DFT results

RPBE-D3//r²SCAN+rVV10 run on adsorbed NH3 on a hydroxylated α-Al2O3(0001) slab with 5.1 terminal OH and 5.1 bridging OH per square nanometre, coverage 0.73 per nm², reacted: NH4 (with H from the surface, unbound) (remark: not checked against measurements; other products may be lower) finished: reactive adsorption energy from the gas (negative if exothermic) = -1.72 eV
DD-PBE0 on HSE06 geometries run on wurtzite ZnO, platinum incorporated on the zinc sublattice (Pt_Zn), charge +1, spin 1/2, about Cs symmetry, nucleus: O with 4 Zn at 1.98 to 1.99 Å, 3.4 Å from the atom with the most spin finished: isotropic hyperfine interaction with the oxygen-17 nucleus = -11.7 MHz, ¹⁷O dipolar hyperfine coupling T (A∥ = a_iso + 2T) = -2.40 MHz, ¹⁷O quadrupole coupling constant = 0.49 MHz, local spin population from Voronoi analysis = 0.018 electrons
ωB97M-V//ωB97X-D3(BJ) run on gaseous BCpCl, name: chloro(cyclopentadienyl)boron (remark: not checked against measurements) finished: adiabatic ionization energy (AIE) = 4.89 eV
RPBE run on Cu surface vacancy on C2/m CuAl(20-1) with Al/Cu termination, ideal cut, cell with β = 125° (remark: the same calculation in r2SCAN missed its lab check on pure metals' adatoms; a lower path may exist; a lower form of the defect may exist; another, rearranged cut of this plane is lower; this ideal face wouldn't be stable in equilibrium) finished: activation energy for migration along [0-10] = 1.04 eV, E_a of diffusion ∥ [0-10], formation energy included, stoichiometric crystal at 300 °C = 1.29 eV, migration barrier perpendicular to [0-10] = 1.17 eV, sum of formation and migration energies for diffusion across [0-10], stoichiometric composition at 300 °C = 1.42 eV
optB88-vdW//rev-vdW-DF2 run on bond-breaking step CH3CH2OH* → CH3CH2O* + H* on chlorine-precovered rhodium (111), 6.0 Cl nm⁻², slab area 1.01 × 10⁻¹⁴ cm² per cell (remark: the same calculation in rev-vdW-DF2 missed its lab check on clean surfaces' barriers) finished: transition-state energy relative to the adsorbed reactant = 1.14 eV, reverse reaction barrier with respect to separately adsorbed products = 0.70 eV, change in apparent activation energy relative to the clean surface, both measured from the gas phase = 0.14 eV
transition-state theory on rev-vdW-DF2//r²SCAN+rVV10 run on bare Ru(0001), reaction Ru(PhEt)(Et-chd) → Ru(PhEt)* + Et-chd* (Ru(PhEt)(Et-chd) = (1-ethyl-1,4-cyclohexadiene)(ethylbenzene)ruthenium) at a full inhibitor layer of butylphosphonic acid (bound by BuPO3H2 → PC4H10O3* + ½ H2; 5.7 per nm²), 1.57 nm² cell, gas at 10 Pa (remark: not checked against measurements; a surface atom is drawn up, over an unknown barrier; crowded by its periodic images; from a constrained structure, not a true saddle; its electronic state is in doubt; the reference layer relaxed to a lower form; with estimated vibrations) finished: log10(k/s⁻¹) from the adsorbed state at 250 °C = -56.2
ωB97M-V//r²SCAN+rVV10 run on methylated a-SiO2 slab modeling SiOCH, bearing 2.8 Si-CH3 groups and 1.4 OH groups per nm², reaction Mo(C6H6)2 → Mo(C6H6)* + C6H6, 1.45 nm² of surface per supercell (remark: r2SCAN+rVV10 missed its lab check on barriers; a lower path may exist; from a constrained structure, not a true saddle; one patch of a glass that a learned potential made; the slab may have a lower form) finished: activation barrier from the adsorbed state = 1.58 eV
r²SCAN+rVV10 run on Si2H6 adsorbate on β-phase Si3N4(0001) with 6.0 F and 6.0 NH per nm², 0.67 intact molecules per nm² finished: smallest interatomic distance between non-bonded adsorbate H and surface H atoms = 2.12 Å, maximum change in Si–Si bond length upon adsorption = 0.004 Å, largest Δd(Si-H) on adsorption = 0.003 Å
HISS run on one F atom replacing one O atom in amorphous In-Ga-Zn oxide (In:Ga:Zn atomic ratio 5:1:3), averaged across sites, E_F at the CBM, relative to half the F2 and half the O2 energies (remark: a learned potential made the glass; not checked against measurements; some sites trap no further electrons; some of its traps are shallow in r2SCAN, and may ionise in a larger cell) finished: energy of formation for charge state -1 = 0.74 eV
rev-vdW-DF2 run on Ta(CH3) adsorbate on Al3Ta(110), Al-terminated finished: adsorbate net charge from Bader charge analysis = -0.27 e, work function change upon adsorption at one adsorbate per 1.4 nm² = 0.06 eV, highest adsorbate normal-mode frequency (harmonic approximation) = 2980 cm^-1
r²SCAN+rVV10 run on EtSH adsorbed on W(110), with half a layer of O in threefold hollows (2×1), 0.88 intact molecules per nm² (remark: at best metastable, as a reacted form is lower in r2SCAN+rVV10) finished: E_def,surf = 0.21 eV, adsorbate strain energy (distortion/interaction analysis) = 0.04 eV, interaction energy of the strained adsorbate and surface in the distortion/interaction analysis = -1.51 eV, nonlocal dispersion component of E_ads = -0.42 eV
r²SCAN+rVV10 run on CH2-bridged OSG (SiCOH) with CH2 at 25% of the bridging sites (modeled as Si32C16O48H32), reaction Si-O + NH3 → Si-NH2 + H-O of one molecule with one Si-O bond, for one representative 1.62 Å Si–O bond, attacked Si coordinated by 4 O, leaving O by 2 Si, Si–O–Si angle 144° (remark: the glass is a bond-switching model) finished: calculated E_LUMO − E_HOMO at Γ for the starting cell without the molecule = 5.35 eV, calculated Γ-point electronic gap of the cell in the initial state (molecule in place, not yet reacted) = 5.00 eV, calculated supercell bandgap at the Γ point in the transition state = 5.24 eV, calculated Γ–Γ gap of the periodic cell in the product configuration = 5.06 eV
r2SCAN run on reduced-density amorphous InGaZnO4 (ρ = 4.75 g cm⁻³), Zn atom (bonded to 3 O and 1 H; to 4 O without the defect; 1.63 Å from the defect) at an O vacancy holding one H (charge -1; as H on metal; the missing O was bonded to 1 In, 1 Ga and 1 Zn; nearest metals Zn at 1.6 Å, Ga at 2.0 Å, In at 2.5 Å, Ga at 3.2 Å and Zn at 3.7 Å) (remark: not checked against measurements; a learned potential made the glass; metals trap two of the electrons, and in HSE06 such forms are almost never as stable as charge +1; without the cell's charged background, about 0.2 eV higher per unit of positive charge; with the core hole its sign may differ) finished: Zn 1s BE shift (initial state only) vs. mean Zn BE of the defect-free film = 0.67 eV, Zn 1s binding energy shift in the initial-state approximation, relative to the same atom without the defect = 0.25 eV
RPBE//rev-vdW-DF2 run on SiH3SiH2/Mo(110) (remark: the same calculation in rev-vdW-DF2 missed its lab check) finished: reaction energy of formation from gaseous SiH4 and gaseous H2 = -1.59 eV
ωB97X-D3(BJ) run on gaseous WCl5(OEt)⁺, doublet, cation of: pentachloro(ethoxo)tungsten (remark: the ion is at best metastable) finished: center-to-ligand d_min(W–Cl) = 2.206 Å, longest centre–ligand distance r_max(W–Cl) = 2.450 Å, W–O distance = 1.779 Å, narrowest Cl–W–Cl angle = 62 degrees, θ_max(Cl–W–Cl) = 157 degrees, θ_min(Cl–W–O) = 84 degrees
HISS run on an O vacancy with added 2 F near the interface of amorphous Al2O3 on amorphous In3GaZn2O8, 6.7 Å into the amorphous In3GaZn2O8 from interface 2 (remark: one site in one model; not checked against measurements) finished: total energy gain from adding 2 free F atoms, charge state 0 throughout = 9.18 eV
rev-vdW-DF2 run on individual Nb atom on a free-standing 1H-TaS2 membrane with a single-atom Ta vacancy, in its adsorbed configuration (remark: the same calculation in r2SCAN+rVV10 missed its lab check) finished: distance from the sheet's mid-plane = 0.00 Å
RPBE on rescaled r²SCAN geometries run on NiSi in Pnma, free-standing 0.67 nm thick (010) film, 4 layers of atoms, upper face decorated with ordered fluorine adatoms at an areal density of 3.5 nm⁻² (remark: this method missed its lab check on elements' work functions) finished: (Φ_top + Φ_bottom)/2 = 4.90 eV
PBE0-D3(BJ)//ωB97X-D3(BJ) run on process CCl2BrI(g) + e⁻ → CClBrI(g) + Cl⁺(g) + 2e⁻ finished: 0 K thermochemical limit for the reaction = 15.74 eV
PBEsol run on tetragonal (P42/nmc) ZrO2 with Ga on 12.5% of the cation sites and compensating vacancies on 3.12% of the O sites, clamped to the polar phase's (001) plane at 0% biaxial strain, in its own lowest orientation, one quasi-random Zr28Ga4O62 cell (remark: not checked against measurements; the tetragonal cell is distorted, and is tetragonal only on average) finished: mean high-frequency relative permittivity = 5.35
LAK on r²SCAN geometries run on amorphous In-Ga-Zn oxide (In:Ga:Zn = 3:1:1), O atom (bonded to 2 In and 1 Ga at 1.87 to 2.41 Å), defect-free, quenched sample 3 (remark: such values missed their lab check; a learned potential made the glass) finished: ¹⁷O quadrupole coupling constant (C_Q) = 3.70 MHz
transition-state theory on PBE0-D3(BJ) run on gas-phase reaction Rh(C5Me5)(cod) + NH3 → Rh(NH2)(cod) + C5Me5H, cod: 1,5-cyclooctadiene (remark: not checked against measurements; the saddle lies below the separated products; the barrier from the reactants' complex may be much higher) finished: common logarithm of the pseudo-unimolecular rate constant in s⁻¹ at 200 °C with the co-reactant at 100 Pa = -17.8, common logarithm of the pseudo-unimolecular rate constant in s⁻¹ at 300 °C with the co-reactant at 100 Pa = -14.5, common logarithm of the pseudo-unimolecular rate constant in s⁻¹ at 400 °C with the co-reactant at 100 Pa = -12.1
PBEsol run on w-GaN with 6.25% Zr and 2.08% compensating vacancies on the cation sublattice, zero stress, single Ga44Zr3N48 SQS, monodomain state (remark: the same calculation in r2SCAN+rVV10 missed its lab check) finished: piezoelectric charge constant d33 = 3.7 pm/V, piezoelectric charge constant d31 = -1.7 pm/V, piezoelectric charge constant d15 = -3.7 pm/V, effective piezoelectric coefficient d33,f of a clamped film along c = 2.74 pm/V
rev-vdW-DF2 run on Cl_S + Cl_S (top–bottom nearest neighbors) in MoS2 (2H, free-standing monolayer) (remark: not checked against measurements) finished: pair binding energy for neutral pair from neutral constituents (energy released on pairing) = 0.20 eV